Calculated properties

crystal, case, functional, remark, length of the O-O bond [Å], highest harmonic vibrational frequency of the defect atoms (host fixed) [cm-1], average Bader charge of those O atoms [e]
oxygen interstitial (O_i) in a-In-Ga-Zn-O with In:Ga:Zn = 1:1:2, "charge 0, as a peroxide ion, with O bonded to Zn at 2.01 Å, In at 2.17 Å, and O bonded to Zn at 1.97 Å, In at 2.29 Å", r²SCAN, a learned potential made the glass, 1.485, 863, -0.71
molecule of O2 occupying an interstice of the amorphous InGaZnO4 network, "charge state 0, triplet O2, neither O atom bonded to a metal", r²SCAN, a learned potential made the glass, 1.224, 1441, -0.10